crystal	space group	case	functional	E_strained − E_unstrained [meV per atom]	mean in-plane stress σ_∥ (positive = tensile) [GPa]
hexagonal Ag3 As2 Ca3 P1	P-6	under biaxial strain of +1.2% in the (0001) plane	PBEsol	2.310	1.510